First-principles data

1. AsCr2RbTe2 (space group P-6m2): r²SCAN+rVV10 density 5.68 g cm⁻³, cohesive energy Ec 3.35 eV atom⁻¹
2. magnesium tellurite (space group R-3): r²SCAN+rVV10 density 4.55 g cm⁻³, decomposition energy (negative if stable) 25 meV atom⁻¹, cohesive energy Ec 4.51 eV atom⁻¹
3. Yb2SnS4 (space group Cmmm): r2SCAN ΔHf -1.63 eV atom⁻¹
4. BiCl2F6K (space group C2/m), ISPIN = 1: r2SCAN ΔHf -1.92 eV atom⁻¹